First-principles data

| Formula | Symmetry | Case | Method | Remark | Principal ²⁷Al hyperfine coupling of smallest magnitude [MHz] | Intermediate-magnitude principal component of A(²⁷Al) [MHz] | Largest-magnitude principal value of the ²⁷Al hyperfine tensor [MHz] |
|---|---|---|---|---|---|---|---|
| wurtzite AlN | P63mc | C–Ge defect pair (C_N–Ge_Al), charge +1, spin 1/2, about Cs symmetry, nucleus: Al with 3 N at 1.87 to 1.91 Å and 1 C at 1.97 Å, 1.97 Å from the atom with the most spin, mean of 2 alike | HSE | the isotropic part lacks core polarization | -9.58 | -20.3 | -21.3 |